Computed values

When the reaction [C2H3O2]* + Hf(NMe2)4 → NMe2* + [C2H3O2]Hf(NMe2)3 (Hf(NMe2)4 = tetrakis(dimethylamido)hafnium) at a full inhibitor layer of acetic acid (bound by AcOH + NH2* → C2H3O2* + NH3; 4.3 per nm²), less one molecule per cell, on amorphous Si3N4 with 4.3 NH2 and 4.3 NH per nm² (1.16 nm² cell) is calculated with ωB97M-V//r2SCAN+rVV10 (remark: not checked against measurements; its edge-sharing tetrahedra may be unusually reactive; one patch of a glass that a learned potential made; the separated products may be too high; the slab has a lower form), the reaction energy from the separated reactants to the separated products is -0.98 eV.

We ran transition-state theory on r2SCAN+rVV10 on the reaction Si2H6(g) → SiH3* + SiH3* (dissociative adsorption) at the two atoms of one dimer (bare Si and bare Si) on H/Si(001)-(2×1), H-covered everywhere but the reaction site (2.36 nm² surface cell) (remark: this method missed its lab check on barriers) and found that its log10 of the rate constant in s⁻¹ from the adsorbed state at 800 °C is 10.7 and its log10 of the rate constant in s⁻¹ from the adsorbed state at 1000 °C is 11.1.

We ran RPBE on r2SCAN+rVV10 geometries on one Fe atom on free-standing monolayer 1H-WS2 with two neighbouring S vacancies in the upper face (remark: the same calculation in r2SCAN+rVV10 missed its lab check) and found that its E_ads at the most favorable site, referenced to the isolated atom, positive for binding is 3.23 eV, its saddle-point energy for permeation relative to the free atom is 0.49 eV, its lowest-energy-site energy with respect to an adatom on the pristine monolayer is -2.01 eV and its energy at the top of the pass-through path measured from the adatom state on the pristine monolayer is 1.70 eV.

We ran LDA on Janus WSSe (Se-W-S from bottom to top) on monolayer WSe₂ with AbA CaC stacking (atomic planes listed from the bottom, A/B/C for anions, layers strained to share one in-plane unit cell) (remark: not checked against measurements) and found that its total energy referenced to the AbA BcB-stacked structure is -0.49 meV per unit cell, its d_int (distance between the layers' facing atomic planes) is 3.106 Å, its potential step (top vacuum minus bottom vacuum) is -631.0 mV, its ω_shear (rigid layers) is 16.7 1/cm and its interlayer breathing mode frequency in the rigid-layer approximation is 26.0 1/cm.